Computed values

Task: estimate the r²SCAN result for substitutional tin on the gallium site adjacent to an oxygen vacancy in InGaZnO4 [P2/m, #10] (with its cations ordered, in its lowest form at each charge) (remark: the pair may not be bound; not checked against measurements).
Answer: lowest principal value of the elastic dipole tensor for q = +3, E_F = E_VBM (positive = expansive) 11.4 eV, middle eigenvalue of the elastic dipole tensor, charge state +3, E_F at the valence band maximum (positive for lattice expansion) 18.1 eV and maximum eigenvalue of the elastic dipole tensor P_ij for q = +3 and E_F = E_VBM (positive = expansive) 31.8 eV